- hexagonal C1 Cr1 Mo1 N1 (space group P-6m2): PET-OMat-S (machine-learned potential) (remark: without LO-TO splitting) highest zone-center phonon frequency 713 cm-1
- monoclinic indium monoselenide, freestanding sheet, 3 layers: DFT (LDA) hole mass (harmonic mean over directions) 0.829 m_e